Task: estimate the r2SCAN + a Boltzmann size-effect model result for Pt2 W1 (#71) ((001)-oriented single crystal, current in the (001) plane at 90° to [100], completely diffuse boundary scattering at the surfaces) (remark: not checked against measurements; its bulk resistivity comes from a calculation that missed its lab check).
Answer: square-wire resistivity at 295 K (5 nm wide) 46.4 μΩ cm, square-wire resistivity at 295 K (10 nm wide) 33.2 μΩ cm and square-wire resistivity at 295 K (20 nm wide) 26.6 μΩ cm

Q: What does harmonic transition-state theory on rev-vdW-DF2 give for the reaction Cu(hfac)2* + H* → Cu(hfac)* + Hhfac* on Cu(111) (Hhfac: hexafluoroacetylacetone (enol), hfac: hexafluoroacetylacetonate) (remark: this method missed its lab check on barriers; a lower path, on which other bonds change too, may exist; only an estimate, as no saddle converged)?
A: The log10 of the backward rate constant in s⁻¹ (300 °C, per site at unit coverages) is 6.0.

Task: estimate the HSE06-D3(BJ)//r2SCAN+rVV10 result for the etch step (*O)2SiF2 + Cl2(g) → (*O)SiClF2 + *OCl (Cl2 breaking the Si-O back bond; once the site has reacted with 1 HF) on a-SiO2 surface with OH coverage of 4.1 nm⁻² (Si site with initial bond lengths Si-F 1.57, 1.58 Å and Si-O 1.60, 1.61 Å, breaking the 1.60 Å bond, 1.45 nm² cell) (remark: not checked against measurements; one patch of a glass that a learned potential made; one site of one small amorphous model; the surface is metastable, as it has a lower form).
Answer: adsorption energy before reaction (negative if bound) -0.48 eV, reaction energy (from the separated reactants to the product) 1.13 eV and reaction energy (from the separated reactants to the product, at the best site found) 0.97 eV

Task: estimate the r2SCAN-D4/SMD//B3LYP-D4 result for the breaking of the silicon-silicon bond in SiH(SiH3)2-SiH3 (a molecular model of silicon) by the F⁻ ion in water (plus 4 explicit H2O, etchant conc. 1 M, proceeding associatively on a path other than the lowest found) (remark: this method missed its lab check).
Answer: Gibbs energy barrier at 25 °C (largest rise from the reactants or any minimum reached first) 121.9 kJ/mol